DFT results

| Crystal | Case | Method | Mean length of the stretching bonds [Å] |
|---|---|---|---|
| α-cristobalite SiO₂(101) with a single-silanol density of 4.9 nm⁻² | band of the C-H stretch of CH bonded to two C and Ru (5 modes per cell) at the reacting site before the step O-Ru(C5H5)* + H2O → O-Ru(OH)* + CpH (earlier: RuCp2 binds at O-H and loses Cp as CpH), in-plane cell area of 1.6 nm² | GGA-PBEsol | 1.092 |